Calculated properties

| Compound | Space group | Method | Electronic permittivity by r2SCAN |
|---|---|---|---|
| ferroelectric strontium bismuth niobate | - | DFT (r2SCAN) | 5.43 |
| BaY2F8 (BYF) | C2/m | DFT (r2SCAN) | 2.45 |
| B16TeSe15 | Cm | DFT (r2SCAN) | 6.88 |
| HgCd2Te3 | Cc | DFT (r2SCAN) | 9.36 |
| BaInAlSe4 | P4/nbm | DFT (r2SCAN) | 5.22 |
| Cu2CrSe4 | P-42m | DFT (r2SCAN) | 9.44 |
| Mg5Se4S | Immm | DFT (r2SCAN) | 5.58 |
| NaAlTe2 | I4/mcm | DFT (r2SCAN) | 6.44 |
| Ba2Lu2O5 | Pbam | DFT (r2SCAN) | 3.94 |
| LaHfF7 | P21 | DFT (r2SCAN) | 2.19 |
| CdIn2F4 | I4/mmm | DFT (r2SCAN) | 7.39 |
| Ba5Si2N6 | P212121 | DFT (r2SCAN) | 5.96 |
| Ag2GeSeS2 | Cmc21 | DFT (r2SCAN) | 7.89 |
| Zn3SeS2 | Cc | DFT (r2SCAN) | 5.75 |
| Cd2OS | I-42d | DFT (r2SCAN) | 6.06 |
| rhombohedral yttrium oxyfluoride | - | DFT (r2SCAN) | 3.24 |
| AlGeSe | R-3m | DFT (r2SCAN) | 7.28 |
| Ba2SrWO6 | C2/m | DFT (r2SCAN) | 4.12 |
| corundum-type Mg4Nb2O9 | - | DFT (r2SCAN) | 3.77 |
| andalusite-type Al2GeO5 | - | DFT (r2SCAN) | 2.85 |
| Tl2Cu2SnTe4 | Fmm2 | DFT (r2SCAN) | 17.09 |
| ZnHfN2 | P3m1 | DFT (r2SCAN) | 7.47 |
| BaPbTi2O6 | Amm2 | DFT (r2SCAN) | 5.65 |
| In3AsSe6 | P-1 | DFT (r2SCAN) | 8.64 |